Task: estimate the r²SCAN+D3(BJ)-ATM result for Cs2NaTa3O9 (P-3m1, No. 164) (remark: doubtful).
Answer: hole effective mass m_h* harmonically averaged over directions 1.514 mₑ

Task: estimate the HSE06 result for PbHg3Se2Te2 (Cm, No. 8) (remark: doubtful).
Answer: hole effective mass m_h* harmonically averaged over directions 0.260 mₑ

Q: What does GLLB-SC give for HfTi2SnC4 (P3m1, No. 156)?
A: The hole effective mass m_h* harmonically averaged over directions is 0.565 mₑ.

Q: What does HISS give for Cs2SI4 (I4/mmm, No. 139) (remark: doubtful)?
A: The hole effective mass m_h* harmonically averaged over directions is 1.267 mₑ.